DFT results

crystal	symmetry	system	theory	remark	result
gas-phase unimolecular decomposition of the SnF(NH₂)₂ cation to the SnF(NH₂) cation and neutral NH₂	-	-	ωB97M-V//ωB97X-D3(BJ)	not checked against measurements	dissociation energy D_0 2.62 eV
fcc Rh(001) / 4 atomic planes of rock-salt TiN(001) / fcc Rh(001) junction	-	layers given from bottom to top, coincidence supercell of 5:4:5 surface cells, strain ≤ 0.3%, close-packed directions rotated by 27° then 27° from one crystal to the next	r²SCAN	this method missed its lab check; an idealized interface; it has moments that may be an artifact	adhesion strength as work of adhesion, TiN to overlying Rh 2.29 J/m^2
Si₄O₅N₂ on (001)-oriented Si	-	Si dangling bond (backed by three Si, a model of the Pb1 centre) near the interface, 1.0 Å into the Si from interface 2, total charge 0, reaction: Si• + H2 → Si-H + H	HISS	one path at one site in one model; the released atom ends up bonded, not free; the same calculation in HSE06 missed its lab check	initial-state energy on the reaction path, measured from the bare neutral dangling bond and isolated H₂ 0.38 eV; transition-state energy, ETS, with the bare neutral dangling bond and H₂ in the gas phase as the energy zero 1.47 eV; energy of the final state with respect to the neutral dangling bond plus free H₂ 0.87 eV; E(separated products) − E(separated reactants) 1.12 eV
tetragonal (P42/nmc) phase of ZrO₂ doped with Ba on 3.12% of cation sites, with 1.56% of the O sites vacant for charge compensation	-	on a (111) polar-phase template at 0% epitaxial strain, in its own energetically favored orientation, one Zr₃₁BaO₆₃ quasirandom configuration	GGA-PBEsol	not checked against measurements	ε∞ (mean) 5.52
P21/c monoclinic phase of Hf₀.₅Zr₀.₅O₂ with Mn dopants at 9.38% of cation sites and charge-neutralizing O vacancies at 4.69% of sites	-	zero stress, one Zr₁₅Hf₁₄Mn₃O₆₁ special quasirandom structure (SQS)	LDA	-	average clamped static dielectric constant 18.1; smallest principal static relative permittivity, strain-clamped 16.0; median principal value of the static relative permittivity tensor, constant strain 18.8; highest principal static k value at fixed strain 19.5
ordered Hf₀.₅Zr₀.₅O₂	P2₁	Zn at an interstitial site, atomically ordered alloy	G0W0 from r2SCAN + r2SCAN relaxation energies	a lower state may be missing; the host's gap may be too narrow; not converged with the cell's size; not checked against measurements	E(2+/0) - E_VBM 4.43 eV
cleavage of the OCFCO–F bond in gas-phase (COF)₂	-	parent molecule: oxalyl fluoride	PBE0-D3(BJ)//ωB97X-D3(BJ)	not checked against measurements	D_0 4.86 eV
α-PbO₂-type (TiO₂)_8 cell with Be occupying 1 and Ta occupying 2 of the Ti positions	-	most stable of the configurations tested, unstressed, P1 space group	r2SCAN+rVV10	not checked against measurements; the α-PbO2-type cell is partly reconstructed; the α-PbO2-type cell's phonons weren't tested	min(a, b, c) 4.581 Å; intermediate lattice parameter 4.888 Å; maximum cell edge length, max(a, b, c) 5.593 Å; volume per formula unit 31.30 Å3; greatest distance of any atom from its ideal site 1.30 Å
dissociation of adsorbed AlHI into AlH* and I* on Al-terminated θ-CuAl₂(001)	-	-	optB88-vdW//rev-vdW-DF2	this method puts whole depositions too far uphill	reaction energy with each species adsorbed separately -0.03 eV
CuBe	Pm-3m	slip on (110) with slip vector [001]	r²SCAN	not checked against measurements; the true top may lie between two points	unstable stacking energy, atoms relaxed laterally as well as along the fault normal 749 mJ/m²; fractional slip displacement at the energy maximum, with lateral as well as normal relaxation 0.26
polar Pca2₁ HfO₂ with cation-site La and anion-site F fractions of 3.12% and 1.56% respectively	-	zero stress, single Hf₃₁LaO₆₃F SQS, homogeneous polarization switching via the tetragonal phase	GGA-PBEsol	the same calculation in r2SCAN+rVV10 missed its lab check; the tetragonal structure is distorted; real films switch at far lower fields	intrinsic coercive field from the maximum slope of the switching path, forward 20.8 MV/cm; intrinsic coercive field from max. dE/dP along the path, backward switching 19.3 MV/cm
a-InGaZnO₄ (cooling rate 270 K/ps)	-	Ga atom (bonded to 4 O; 2.34 Å from the defect) at interstitial H (charge -1; as a hydroxyl; nearest metals Ga at 2.3 Å, Ga at 2.8 Å, In at 3.3 Å, In at 3.3 Å and In at 3.6 Å)	r²SCAN	not checked against measurements; a learned potential made the glass; metals trap two of the electrons, and in HSE06 such forms are almost never as stable as charge +1; without the cell's charged background, about 0.2 eV higher per unit of positive charge; with the core hole its sign may differ	initial-state Ga 1s binding energy relative to the average for gallium in the defect-free film -0.22 eV; initial-state Ga 1s core-level binding energy shift relative to the same atom in the defect-free structure -0.09 eV